Simulation summary

With r²SCAN molecular dynamics, we obtain for one impact of a neutral 35 eV Ar atom on (2×1)-reconstructed silicon (100) surface with one chlorine atom bonded to each dimer atom (incident along the normal, aimed at a point 0.1 Å from the highest atom, which is Cl, on a line that passes 0.10 Å from Cl 1.9 Å above the top and 0.67 Å from Si at the top, slab at 0 K, depths below the host's highest atom, negative above it) (remark: one trajectory, not a mean) a distance from the projectile to its nearest atom (at 66 fs) of 3.57 Å, a distance from the projectile to its nearest atom (at 105.4 fs) of 3.41 Å, a distance from the projectile to its nearest atom (at 147.4 fs) of 3.44 Å, a distance from the projectile to its nearest atom (at 189.4 fs) of 3.68 Å and a distance from the projectile to its nearest atom (at 228.4 fs) of 4.05 Å.